First-principles data

Crystal & Symmetry & Functional & Single-crystal elastic constant C13 [GPa] & Single-crystal elastic constant C33 [GPa] & Single-crystal elastic constant C44 [GPa] & Direction-averaged Drude plasma frequency [eV] & ωp (basal plane) [eV] & c-axis unscreened plasma energy [eV] \\
\hline
MoTaC2 & R3m & GGA-PBEsol & 207.8 & 301.3 & 51.75 & 4.657 & 4.562 & 4.841 \\